Computed values

Compound, Space group, System, Functional, Remark, Result
CoNiSi2, -, "(110) film, about 9 Å thick ({110} on the underlying tetragonal axes)", DFT (r2SCAN), -, density of states within about 0.2 eV of the Fermi level 0.527 states/eV per atom
ordered Hg0.5Zn0.5S, No. 156, "(11-20) surface plane, film thickness 3.9 Å", HSE06@PBE, -, calculated band gap 3.24 eV
ordered W0.5Mo0.5O3, No. 6, "tantalum-for-tungsten substitution (TaW), 1/4 substitution", optB88-vdW, -, net spin moment of the cell 1 μB; largest spin moment on one atom 0.585 μB
K2TiF6, P-3m1, "(10-10) surface, 14.8 Å film", r²SCAN+D3(BJ)-ATM, doubtful: it includes the strain energy of another functional's geometry, surface energy 0.32 J/m²
ordered Ge0.5Si0.5O2, No. 65, -, HSE06@PBE, -, calculated band gap 4.63 eV
rock-salt niobium carbide, -, -, DFT-LDA, -, density of states within about 0.4 eV of the Fermi level 0.362 states/eV per atom
vanadium phosphide (VP), -, "slab model of the (10-10) surface, approx. thickness 8 Å, As instead of the outermost P", DFT-LDA, -, density of states within about 0.2 eV of the Fermi level 1.023 states/eV per atom; largest spin moment on one atom 0.000 μB
In2GaSb3, No. 44, "(100) surface plane, film thickness 4.5 Å", PET-OMat-S (machine-learned potential), -, surface energy 0.31 J/m²
Al3B5N8, Cm, "neutral B vacancy (site 4 of 5), 32-atom cell", r²SCAN+D4, -, net spin moment of the cell 3 μB; largest spin moment on one atom 0.524 μB
BiSbSeTe2, No. 160, "two-dimensional (2D) nanosheet, number of layers: 2", PBE+D3(BJ), doubtful, ionization potential 4.84 eV
NiCu2Al, No. 166, "(11-20) surface plane, film thickness 6.5 Å", DFT (r2SCAN), -, density of states within about 0.2 eV of the Fermi level 0.539 states/eV per atom
CrCTe, Pmn21, "(100) surface, 5.1 Å film", DFT (PBE), -, calculated band gap 0.00 eV
ordered Hf0.5Ti0.5S2, No. 164, "tin-for-titanium substitution (SnTi), 1/4 substitution", r²SCAN+D3(BJ), -, substitution energy 3.36 eV
AlGa5As2Sb4, No. 21, -, DFT-LDA, -, formation energy -0.18 eV per atom
ordered Zr0.25Hf0.75O2, No. 10, "neutral oxygen vacancy (VO) (site 2 of 4), 24-atom supercell, referenced to the pure elements", DFT-LDA, -, formation energy 7.54 eV
In2Al2Se3Te3, -, "neutral Te-on-Se antisite (next to 1 Al and 2 In) in a sheet, 20-atom cell", AM05, -, calculated widest gap near the Fermi level 0.449 eV; calculated gap between filled and empty levels 0.449 eV
Li2CdPb, No. 225, "magnesium-for-cadmium substitution (MgCd), 1/8 substitution", DFT (PBE), doubtful: it includes the strain energy of another functional's geometry, substitution energy 0.06 eV
w-BN, P63mc, "(11-20) surface, 5.1 Å film", DFT (PBE), -, mean distance to the nearest neighbour 1.466 Å; distance between the film's outermost nuclei 3.735 Å; shortest distance between two atoms 1.421 Å
Al4In4Sb7As, Fmm2, -, PBEsol0, doubtful: it includes the strain energy of another functional's geometry, energy of mixing from In8Sb7As and Al8Sb7As in the Fmm2 structure 6.235 meV/atom
Ge7Si3, Cm, "neutral Si vacancy (site 3 of 3), 30-atom cell, Si-rich", DFT (PBEsol), -, formation energy 2.47 eV
HfThSi2O8, No. 119, -, DFT-LDA, -, mean electronic relative permittivity 3.895; long-wavelength refractive index (mean over directions) 1.974; birefringence (extraordinary less ordinary index) 0.056
HfSnS2Se2, No. 10, "neutral sulfur vacancy (VS), biaxially strained by +0.5% in the (100) plane, supercell of 24 atoms, pure-element chemical potentials", DFT-LDA, doubtful: it includes the strain energy of another functional's geometry, formation energy 1.35 eV
W2NbC3, No. 8, -, SCAN, -, density of states within about 0.4 eV of the Fermi level 0.355 states/eV per atom
ordered PtGe0.5Si0.5, No. 31, "(100) surface plane, film thickness 3.6 Å", DFT (PBE), doubtful: it includes the strain energy of another functional's geometry, surface energy 0.97 J/m²